Simulation summary

TiNbO4 (space group I-4m2), +1.12% shear deformation between [100] and [001] / PBE / magnetic moment: 0.10 μB/atom
Ga6N5P (space group P3m1), +2% (0001) biaxial strain / PBEsol / volume: 13.0 Å³/atom